Relaxed structures from a DFT study of one triplet O2 molecule in amorphous Al3O3N

They can include metastable forms, forms that only their symmetry keeps from distorting, and reference structures, such as a clean host or a free molecule. Many lattices were held, and may come from another functional. Learned potentials proposed many of the starting structures, and made any amorphous part.

A cell of the film with one added O2 (48 Al, 16 N and 50 O atoms, net moment 2 μB), relaxed in r2SCAN+rVV10:
114
Lattice="10.7521 0.0574 -0.0054 0.0575 10.6092 -0.0894 -0.0056 -0.0897 10.7715" pbc="T T T"
Al 10.266 10.482 0.095
Al 5.241 0.332 0.293
O 0.589 5.564 0.533
O 6.835 1.053 0.624
O 8.864 6.765 0.632
Al 7.037 2.816 0.678
O 8.448 4.009 0.672
O 0.283 8.372 0.685
O 4.248 7.016 0.833
O 5.855 9.456 1.02
Al 2.506 0.342 1.324
O 4.057 1.286 1.282
Al 5.519 5.587 1.454
O 9.196 0.281 1.57
O 3.063 9.306 1.707
Al 7.465 10.306 1.677
Al 1.392 2.978 1.765
N 5.876 3.673 1.81
N 2.933 4.02 1.765
Al 4.659 8.439 1.844
Al 1.456 8.47 1.939
Al 4.321 2.804 2.252
Al 9.055 4.152 2.285
O 6.686 6.611 2.327
Al 8.368 7.13 2.33
O 8.423 8.866 2.419
O 10.763 3.735 2.506
O 1.814 1.458 2.573
Al 2.795 5.519 2.918
O 1.779 7.059 2.93
O 0.709 9.746 2.858
O 4.476 5.869 3.101
Al 9.683 10.071 3.072
O 8.19 2.947 3.212
O 6.745 0.337 3.252
N 9.262 5.729 3.318
O 5.198 8.494 3.548
Al 6.485 3.347 3.657
O 10.097 1.112 3.95
Al 1.048 0.588 3.975
O 4.822 2.611 3.975
Al 10.729 4.778 3.992
Al 5.784 6.744 4.065
Al 5.734 10.082 4.182
N 1.696 5.114 4.444
Al 9.014 2.241 4.696
N 6.618 4.838 4.68
O 7.466 7.438 4.702
O 9.583 9.376 4.723
O 4.143 0.211 4.837
Al 8.148 5.794 4.816
Al 1.614 6.951 4.853
O 10.049 3.674 5.209
O 3.009 7.882 5.244
O 2.216 2.127 5.346
N 1.45 10.262 5.444
Al 4.097 2.034 5.512
Al 8.105 8.862 5.513
Al 3.147 9.607 5.528
O 7.515 2.068 5.578
Al 2.212 3.898 5.687
O 6.713 9.976 5.712
O 5.169 6.589 5.821
Al 5.434 4.851 6.077
O 0.445 7.411 6.117
Al 10.746 9.261 6.199
N 3.876 3.937 6.373
O 8.913 5.795 6.398
Al 6.744 0.96 6.651
Al 1.344 1.085 6.673
O 10.454 1.643 6.77
Al 3.979 7.356 6.809
O 5.038 1.463 7.019
Al 10.399 3.378 6.989
O 4.044 9.201 7.02
N 9.028 8.78 7.099
O 1.309 3.979 7.252
O 2.566 6.357 7.353
O 6.307 4.561 7.621
Al 9.417 7.065 7.562
Al 8.048 4.886 7.682
O 1.027 9.293 7.82
Al 2.929 4.608 8
O 7.726 0.682 8.121
Al 1.395 7.556 8.059
N 9.133 3.605 8.209
N 2.132 1.16 8.31
Al 3.953 1.529 8.537
Al 5.003 9.129 8.515
Al 8.238 9.615 8.491
N 4.774 7.254 8.584
N 8.158 6.355 8.826
O 10.688 7.022 8.829
Al 8.513 2.098 8.932
O 6.716 8.84 8.906
Al 2.236 9.964 9.096
N 4.033 3.275 9.25
Al 5.728 4.03 9.24
Al 6.455 6.978 9.167
N 4.27 -0.055 9.54
O 2.436 8.178 9.47
Al 0.898 1.565 9.673
O 6.942 2.792 9.663
O 2.72 5.379 9.733
O 9.875 1.32 9.824
Al 3.586 6.924 9.935
O 9.226 9.272 9.91
Al 9.904 7.664 10.334
O 10.725 4.974 10.386
N 6.187 5.458 10.405
Al 8.055 5.403 10.461
Al 2.929 3.869 10.622
N 1.299 0.08 10.725
O 1.43 2.867 10.739

A cell of the film with one added O2 (48 Al, 16 N and 50 O atoms, net moment 2 μB), relaxed in r2SCAN+rVV10:
114
Lattice="10.7521 0.0574 -0.0054 0.0575 10.6092 -0.0894 -0.0056 -0.0897 10.7715" pbc="T T T"
N 1.331 0.283 -0.003
Al 10.288 10.441 0.116
Al 5.262 0.315 0.276
O 6.861 1.036 0.604
Al 7.037 2.797 0.645
O 8.482 3.945 0.617
O 0.228 8.605 0.622
O 8.975 6.663 0.683
O 4.39 7.028 0.763
O 5.89 9.451 1.009
O 4.096 1.281 1.266
Al 2.534 0.372 1.367
Al 5.554 5.582 1.432
O 9.219 0.289 1.599
Al 1.394 2.985 1.726
N 2.956 3.988 1.723
O 3.108 9.328 1.663
Al 7.499 10.299 1.68
N 5.91 3.665 1.799
Al 4.684 8.435 1.818
Al 1.485 8.476 1.822
O 2.005 6.842 2.055
Al 4.34 2.804 2.215
Al 9.056 4.066 2.244
O 6.697 6.625 2.315
Al 8.387 7.098 2.352
O 8.468 8.846 2.432
O 0.032 3.704 2.484
O 1.858 1.503 2.596
Al 2.808 5.523 2.843
O 0.803 9.761 2.857
O 10.739 7.372 2.991
O 4.498 5.838 3.071
Al 9.744 10.08 3.084
O 6.733 0.313 3.246
O 8.198 2.88 3.202
N 9.153 5.598 3.31
O 5.183 8.474 3.54
Al 6.499 3.321 3.638
O 10.16 1.13 3.945
Al 1.107 0.606 4.008
O 4.827 2.587 3.952
Al 10.709 4.78 3.962
Al 5.786 6.731 4.03
Al 5.714 10.063 4.168
O 0.189 7.407 4.252
N 1.683 5.176 4.426
Al 9.034 2.214 4.696
N 6.612 4.81 4.676
O 7.483 7.43 4.703
O 4.099 0.177 4.806
Al 8.129 5.773 4.845
O 9.55 9.487 4.792
O 10.064 3.666 5.197
O 2.915 7.839 5.195
O 2.194 2.085 5.308
Al 4.088 1.994 5.471
Al 1.634 6.723 5.513
Al 8.083 8.868 5.538
Al 3.1 9.559 5.492
N 1.419 10.243 5.509
O 7.536 2.046 5.584
Al 2.196 3.856 5.612
O 6.671 9.964 5.712
O 5.152 6.574 5.779
Al 5.421 4.833 6.058
N 3.846 3.934 6.333
Al 10.687 9.33 6.317
O 8.936 5.805 6.41
Al 6.73 0.951 6.643
O 0.376 7.417 6.568
Al 1.329 1.082 6.711
O 10.438 1.649 6.775
Al 4.005 7.358 6.793
O 5.017 1.468 6.992
Al 10.375 3.387 6.982
O 4.024 9.173 6.98
N 8.979 8.787 7.143
O 1.291 4.009 7.178
O 2.501 6.388 7.234
O 6.3 4.575 7.606
Al 9.487 7.078 7.607
Al 8.047 4.911 7.691
Al 2.912 4.581 7.965
O 0.969 9.392 7.972
O 7.687 0.675 8.124
N 9.12 3.612 8.223
Al 1.333 7.64 8.224
N 2.12 1.237 8.332
Al 3.945 1.571 8.529
Al 4.955 9.116 8.501
Al 8.175 9.611 8.527
N 4.744 7.212 8.553
N 8.164 6.376 8.833
Al 8.496 2.086 8.927
O 6.652 8.822 8.909
O 10.685 6.989 9.003
N 3.994 3.334 9.228
Al 5.72 4.04 9.229
Al 6.44 6.96 9.165
Al 2.254 10.06 9.159
N 4.261 -0.037 9.514
O 2.476 8.234 9.512
O 6.896 2.765 9.633
Al 0.854 1.632 9.693
O 2.646 5.438 9.663
O 9.854 1.293 9.811
Al 3.586 6.928 9.953
O 9.115 9.277 9.967
N 6.233 5.435 10.391
Al 8.108 5.373 10.441
Al 9.857 7.691 10.4
Al 2.85 3.945 10.592
O 1.3 3.022 10.696
